## shorted capacitor with a tetragonal PbTiO<sub>3</sub> (001) ferroelectric layer (P4mm) on SrRuO<sub>3</sub>(001) with SrO termination and under Ag(001), film of 17 cation planes, TiO<sub>2</sub>-terminated on both sides, cubic SrRuO<sub>3</sub> perovskite and fcc silver adopting the film's in-plane lattice, abrupt single-domain model, polarized away from the top interface
TASK on r2SCAN+rVV10 geometries results
remark: not checked against measurements; the top electrode is strained by up to 5.0%; sensitive to the k-mesh; carriers spilled into the film in r2SCAN+rVV10, so barriers and fields reflect a pinned band edge, not the interface
out-of-plane E-field in the film (negative if depolarizing): -4.4 MV/cm

## shorted capacitor of monoclinic (P21/c) Hf0.5Zr0.5O2 (001) between Ni(001) electrodes, 8 cation planes thick, ordered alloy, clamped to the polar phase's lattice, twofold axis a along the polar phase's long axis, fcc Ni strained to fit the film, abrupt single-domain model
PBEsol on r2SCAN+rVV10 geometries results
remark: not checked against measurements
out-of-plane E-field magnitude inside the film: 0.0 MV/cm

## a shorted capacitor of polar (Pca21) Hf0.5Zr0.5O2 (001) between W(110) electrodes, 8 cation planes thick, ordered alloy, bcc W strained to fit the film, abrupt single-domain model, polarization counted from cubic fluorite, with Sc in place of all the outermost cations and 1/2 O removed for each outermost cation at its top interface, polarized away from the top interface
r2SCAN+rVV10 results
remark: not checked against measurements
out-of-plane E-field in the film (negative if depolarizing): -2.1 MV/cm

## zero-bias MIM junction of FE HfO<sub>2</sub>(001) (Pca2_1) with Pd(111) on both sides, t<sub>FE</sub> = 8 cation layers, Pd (fcc) strained to the FE, abrupt interfaces, single domain, P referenced to Fm-3m fluorite
PBEsol on r2SCAN+rVV10 geometries results
remark: not checked against measurements; the electrode is strained by up to 5.3%; an electrode reconstructed
out-of-plane E-field in the film (negative if depolarizing): 4.1 MV/cm

## shorted Mo(110)/w-Al<sub>0.67</sub>Sc<sub>0.33</sub>N(0001)/Al(111) stack, listed bottom/film/top, 8 cation planes thick, ordered alloy with zigzag chains of the rarer cation, bcc Mo and fcc Al strained to fit the film, abrupt single-domain model, polarized away from the top interface
LDA on r2SCAN+rVV10 geometries results
remark: not checked against measurements; an electrode reconstructed
out-of-plane E-field in the film (negative if depolarizing): 2.4 MV/cm

## short-circuited MIM structure (insulator: wurtzite AlN(0001), electrodes: TaC(110)), t<sub>FE</sub> = 8 cation layers, TaC (rock salt) strained to the FE, abrupt interfaces, single domain
PBEsol on r2SCAN+rVV10 geometries results
remark: not checked against measurements; an electrode reconstructed
out-of-plane E-field in the film (negative if depolarizing): -0.5 MV/cm

## a shorted capacitor of polar (Pca21) ZrO2 (001) between Zr(0001) electrodes, 8 cation planes thick, hcp Zr strained to fit the film, abrupt single-domain model, polarization counted from cubic fluorite
RPBE on r2SCAN+rVV10 geometries results
remark: not checked against measurements; the electrode is strained by up to 6.2%; an electrode reconstructed
out-of-plane E-field in the film (negative if depolarizing): -0.8 MV/cm

## zero-bias junction of w-Al<sub>0.86</sub>Sc<sub>0.14</sub>N(0001) with N-terminated TaN(111) on both sides, 8 cation planes in the film, cation-ordered with zigzag chains of the minority species, lattice mismatch taken up by straining the rock-salt TaN, sharp-interface monodomain model
TASK on r2SCAN+rVV10 geometries results
remark: not checked against measurements; an electrode reconstructed
out-of-plane E-field in the film (negative if depolarizing): 0.0 MV/cm

## ferroelectric o-phase (Pca21) Hf<sub>0.5</sub>Zr<sub>0.5</sub>O<sub>2</sub> (001) layer between two grounded Ti-terminated TiN (111) contacts, 8 cation planes thick, ordered alloy, at +1% biaxial strain, rock-salt TiN strained to fit the film, abrupt single-domain model, polarization counted from cubic fluorite
LDA on r2SCAN+rVV10 geometries results
remark: not checked against measurements
out-of-plane E-field in the film (negative if depolarizing): -0.2 MV/cm

## a shorted capacitor of tetragonal (P42/nmc) Hf0.5Zr0.5O2 (100) between Ru(0001) electrodes, 8 cation planes thick, ordered alloy, clamped to the polar phase's lattice, pseudocubic indices, fourfold axis in the plane along the polar phase's long axis, hcp Ru strained to fit the film, abrupt single-domain model
TASK on r2SCAN+rVV10 geometries results
remark: not checked against measurements; the electrode is strained by up to 5.9%
out-of-plane E-field magnitude inside the film: 0.4 MV/cm

## zero-bias junction of w-ZnO(0001) with C-terminated TiC(111) on both sides, t<sub>FE</sub> = 8 cation layers, TiC (rock salt) strained to the FE, abrupt interfaces, single domain
r2SCAN+rVV10 results
remark: not checked against measurements; the electrode is strained by up to 5.7%; an electrode reconstructed; sensitive to the k-mesh; a band edge is near the Fermi level in r2SCAN+rVV10, so carriers may spill into the film
out-of-plane E-field in the film (negative if depolarizing): 4.7 MV/cm

## a shorted capacitor of wurtzite Al0.67Sc0.33N (0001) between W(110) electrodes, 8 cation planes thick, ordered alloy with zigzag chains of the rarer cation, bcc W strained to fit the film, abrupt single-domain model, with 1/3 N added for each outermost cation at its top interface, polarized toward the top interface
LDA on r2SCAN+rVV10 geometries results
remark: not checked against measurements
out-of-plane E-field in the film (negative if depolarizing): 3.3 MV/cm